According to RPBE on r2SCAN geometries, Sn diffusing by the vacancy mechanism in hexagonal titanium diboride (TiB$_{2}$) [P6/mmm, No. 191] (replacing titanium, with a titanium-site vacancy as its partner) (remark: the same calculation in r2SCAN missed its lab check; may not be converged with the cell's size; an upper bound) has an extrinsic diffusion activation energy (fixed vacancy concentration) of 4.92 eV.

At the rev-vdW-DF2 level, the reaction Si2H6* → 2 SiH3* on Ni/Si-terminated NiSi(111) precovered with 8.6 CO per nm² (1.16 nm² cell) (remark: this method missed its lab check on clean surfaces' barriers; the surface itself rearranges; the saddle has no imaginary mode on a rigid slab; the layer rearranges into a higher form than its reference, and a lower one may exist; DFT didn't follow the whole path) shows an activation energy from the adsorbed reactant of 1.92 eV.